When rhombohedral AgHV2O6 (#146) is calculated with DFT-PBEsol, the formation energy is -1.7 eV/atom. When monoclinic Ru-Pt-Ni compound Ru2PtNi (#10) (under 6 GPa pressure) is calculated with DFT-PBEsol, the calculated band gap is 0.0 eV. When filled skutterudite CaOs4Sb12 (#204) is calculated with r2SCAN+D3(BJ), the formation energy is -0.2 eV/atom. We ran DFT (LDA) on cubic ordered Ge0.125Si0.875 (#215) and found that its volume is 20 Å³/atom.